PBEsol run on palladium ditelluride (PdTe₂), ultrathin sheet, +2% biaxial strain in its plane (remark: without LO-TO splitting) finished: highest phonon wavenumber at q = 0 (without LO–TO splitting) = 220 1/cm
PBEsol run on gamma-TiCu [P4/nmm], at 15 GPa finished: computed bandgap = 0.00 eV
LDA run on CSiO4 [I-4] (remark: doubtful: it includes the strain energy of another functional's geometry) finished: E_form = -2.12 eV per atom
PBE run on periclase (magnesium oxide), +1.5% biaxial strain in the (111) plane finished: one-third of the trace of the high-frequency dielectric tensor = 3.275, orientationally averaged refractive index in the long-wavelength limit = 1.810, optical birefringence (extraordinary minus ordinary) = -0.009 [measured: unstrained MgO (Fm-3m): electronic permittivity = 3 (from n squared); unstrained MgO (fcc, Fm-3m): refractive index = 1.736 (at 589 nm)]
r²SCAN run on Mo₂S₃Se, ultrathin sheet finished: average nearest-neighbor distance = 2.423 angstrom, z_max − z_min of the atomic positions = 3.468 angstrom, lattice parameter along the a axis = 3.217 angstrom, b-axis lattice constant = 11.13 angstrom, avg. NN distance at the Mo site (6 neighbors) = 2.438 angstrom
PBEsol run on beryllium (Be) [P6₃/mmc] (remark: doubtful) finished: DOS within ~0.2 eV of E_F = 0.059 states/eV per atom
HSE06@PBE run on PbBrI, ultrathin sheet (remark: doubtful) finished: ionization energy = 7.21 eV
rigid-ion Morse (force field) run on SrCaZrTiO₆ [P4₂/m] finished: ΔE relative to the I4̄ configuration = 3.282 meV per atom